DFT results

| crystal | symmetry | method | result |
|---|---|---|---|
| Ni₇InAs₂ | #139 | r2SCAN meta-GGA | formation enthalpy -0.17 eV atom⁻¹ |
| ordered ZnTe₀.₂₅Se₀.₇₅ | #160 | r2SCAN+rVV10 | Wulff shape flatness 1; area-weighted mean surface energy from the Wulff construction 0.48 J/m2; Wulff shape sphericity Ψ 0.90 |